compound & space group & system & method & remark & result \\
\hline
α-cristobalite SiO$_{2}$(101) slab with single (Q3) silanols at a coverage of 4.9 nm⁻² & - & C atom (in C9H17N2Zr; bonded to 3 H and N; one of 4 alike) of the adsorbed product of the step O-H* + ZrCp(NMe2)3 → O-Zr(C5H5)(NMe2)2* + HNMe2, surface coverage 0.61 nm⁻² & r²SCAN ΔSCF on r²SCAN+rVV10 geometries & not checked against measurements; the product may have lower forms & core-level C 1s binding-energy shift (relative to C bonded to 3 H and N in gaseous ZrCp(NMe2)3) 0.31 eV; initial-state part of the C 1s shift (relative to C bonded to 3 H and N in gaseous ZrCp(NMe2)3) 0.75 eV; final-state (screening) part of the C 1s shift (relative to C bonded to 3 H and N in gaseous ZrCp(NMe2)3) -0.44 eV \\
Mo & Im-3m & interstitial P & RPBE + defect scattering theory & - & residual resistivity in the dilute limit 10.9 μΩ cm per at.% \\